Computed values

DFT (PBEsol) gives ordered Sc2Ga0.5Al0.5N(11-20) (space group P-6m2) (4.8 Å film) a density of states within about 0.2 eV of the Fermi level of 0.861 states/eV per atom. DFT (PBEsol) gives AgCu6 (space group Immm) a density of states within about 0.2 eV of the Fermi level of 0.278 states/eV per atom. DFT-LDA gives YCu2Zn(100) (space group Pnma) (3.4 Å film) (remark: doubtful) a density of states within about 0.2 eV of the Fermi level of 0.647 states/eV per atom. BEEF-vdW predicts that a thin (100)-oriented layer of ScPd7Ge2 (about 8 Å thick (on the ordered crystal's own axes), with Cu for the outermost Pd) (remark: doubtful: the cells may differ in a second way, such as a distortion that only some of them made, so their differences needn't come from the stated change) has a density of states within about 0.2 eV of the Fermi level of 0.430 states/eV per atom.